Computed values

Q: What does PET-OMat-S (machine-learned potential) give for RbSnInBr$_{4}$Cl$_{2}$ (C2, monoclinic) (biaxially strained by -1.6% in the (001) plane)?
A: The average volume per atom is 38.5 A^3/atom.

Task: estimate the r²SCAN result for Ti$_{2}$IrSi$_{2}$ (Immm, orthorhombic).
Answer: ΔE$_{f}$ -0.87 eV/atom

Task: estimate the r²SCAN result for LaNiAgGa (R3m, rhombohedral).
Answer: lowest optical-branch frequency at the BZ center (negative for an imaginary mode) 93.24 cm^-1

Q: What does WC give for Sr2AgO2I (R-3m) (remark: doubtful: it includes the strain energy of another functional's geometry)?
A: The ΔE$_{f}$ is -2.06 eV/atom.

Task: estimate the WC result for HfNb$_{3}$P$_{2}$ (I4mm, tetragonal).
Answer: density of electronic states g(E) within roughly 0.2 eV on either side of the Fermi level 0.595 states/eV per atom

Q: What does r2SCAN+D3(BJ) give for SnP (R-3m, rhombohedral)?
A: The calculated bandgap energy is 0.00 eV.

Q: What does HSE06 give for BaVN$_{3}$ (Cmcm, orthorhombic) (at p = 8 GPa) (remark: doubtful)?
A: The calculated E$_{g}$^dir is 0.430 eV.

In experiments on RaF2 (Fm-3m), a = 6.368 Å (fluorite type) and the density is 6.7 g/cm³ (cubic, 298 K).
Q: What does HSE06 give for fluorite-type RaF$_{2}$?
A: The lattice constant a is 6.400 Å, the theoretical density is 6.689 g cm⁻³, the average nearest-neighbour interatomic distance is 2.771 Å and the mean separation ⟨d⟩ between radium and its 8 closest neighbors is 2.771 Å.

Task: estimate the PBEsol result for Sr2Sb2O2S3 (C2/m) (+2.4% biaxial strain in the (001) plane) (remark: without LO-TO splitting).
Answer: top zone-centre optical mode 615 cm^-1

Task: estimate the rVV10 result for ScSiSe$_{3}$ (R-3, rhombohedral).
Answer: bulk elastic modulus 33 GPa

Task: estimate the r2SCAN+D3(BJ) result for Y$_{2}$O$_{2}$BrI (P4mm, tetragonal).
Answer: harmonic mean of the directional hole effective masses 0.729 m_e

Q: What does r2SCAN0+SOC give for CaPtWO$_{6}$ (P312, trigonal)?
A: The average volume per atom is 12.8 A^3/atom.

Task: estimate the HSE12s result for Ta$_{2}$Nb$_{7}$ (C2/m, monoclinic) (biaxially strained by -2% in the (100) plane).
Answer: calculated bandgap energy 0.00 eV

Q: What does LDA give for CuGa$_{3}$As$_{2}$Se$_{2}$ (P-4m2, tetragonal)?
A: The lowest optical-branch frequency at the BZ center (negative for an imaginary mode) is 56.40 cm^-1.

Q: What does TASK give for SnSi$_{5}$C$_{6}$ (P3m1, trigonal) (biaxially strained by -2.4% in the (0001) plane)?
A: The calculated bandgap energy is 1.03 eV.

Task: estimate the rVV10 result for PtZr2S3Se3 (P3m1).
Answer: ΔE$_{f}$ -1.13 eV/atom